DFT results

1. monoclinic Tl$_{2}$ReBr$_{6}$ (space group C2/m, no. 12): r2SCAN+rVV10+SOC (remark: not the ground state) maximum site-projected spin moment 2.380 μB, maximum absolute m$_{orb}$ over all atomic sites 0.011 μB
2. monoclinic EuTiO$_{3}$Cl (space group C2/m, no. 12): HSE06 maximum site-projected spin moment 5.935 μB